DFT results

Crystal & Symmetry & Case & Method & Remark & Density of states within about 0.4 eV of the Fermi level [states/eV per atom] \\
\hline
Y₂CdGe₂ & P4/mbm & mercury atom occupying a cadmium lattice site (Hg_Cd), on 1 of 6 sublattice sites & BEEF-vdW & - & 0.330 \\
V2Pd & Fd-3m & - & AM05 & doubtful: the average over energy may be far from the value at the Fermi level itself, and can even change the other way & 0.978 \\
SrPdIn₄ & Cmcm & - & LDA & - & 0.368 \\
Mo3Ga4 & Immm & - & LDA & - & 0.585 \\